amorphous InZnO_x (In/Zn = 1/5), Zn atom (neighbours O at 1.94, 1.96 and 2.03 Å; H at 1.70 Å; nearest metal Zn at 3.00 Å; 1.7 Å from the defect) at an O vacancy holding one H (charge -1; as H on metal; the missing O was bonded to 2 In and 2 Zn; nearest metals Zn at 1.8 Å, In at 2.3 Å, In at 2.4 Å, Zn at 2.7 Å and Zn at 3.6 Å) / r²SCAN ΔSCF (remark: not checked against measurements; a learned potential made the glass; it may ionize in a larger cell; metals trap two of the electrons, and in HSE06 such forms are almost never as stable as charge +1; without the cell's charged background, about 0.2 eV higher per unit of positive charge) / Zn 2p chemical shift in binding energy, referenced to the average of all Zn sites in the defect-free film: 0.18 eV
amorphous multicomponent oxide with In, Ga and Zn cations in a mole ratio of 1:3:2, Zn atom (neighbours O at 1.97, 2.02 and 2.12 Å; H at 1.61 Å; nearest metal Ga at 2.86 Å; 1.61 Å from the defect) at an O vacancy holding two H (charge 0; as two H on metals; the missing O was bonded to 1 Ga and 3 Zn; nearest metals Zn at 1.7 Å, Zn at 2.0 Å, Ga at 2.3 Å, Zn at 2.9 Å and Ga at 3.2 Å) / r²SCAN ΔSCF (remark: not checked against measurements; a learned potential made the glass) / Zn 2p chemical shift in binding energy, referenced to the average of all Zn sites in the defect-free film: 0.68 eV
amorphous GaZnO_x (Ga/Zn = 1/2), Zn atom (with a share of the trapped electrons; neighbours O at 1.95, 1.95 and 2.02 Å; nearest metal Ga at 2.51 Å; 1.42 Å from the defect) at an O vacancy (charge 0; the missing O was bonded to 1 Ga and 3 Zn; nearest metals Zn at 1.4 Å, Ga at 1.7 Å, Zn at 1.9 Å, Zn at 2.4 Å and Zn at 3.4 Å) / r²SCAN ΔSCF (remark: not checked against measurements; a learned potential made the glass) / Zn 2p chemical shift in binding energy, referenced to the average of all Zn sites in the defect-free film: -0.32 eV
amorphous InZnO_x (In/Zn = 1/2), Zn atom (with a share of the trapped electrons; neighbours O at 1.95, 1.99 and 2.08 Å; nearest metal Zn at 2.48 Å; 1.68 Å from the defect) at an O vacancy (charge 0; the missing O was bonded to 4 Zn; nearest metals Zn at 1.6 Å, Zn at 1.7 Å, Zn at 1.8 Å, Zn at 2.4 Å and Zn at 3.4 Å) / LAK ΔSCF on r²SCAN geometries (remark: not checked against measurements; a learned potential made the glass) / Zn 2p chemical shift in binding energy, referenced to the average of all Zn sites in the defect-free film: -0.13 eV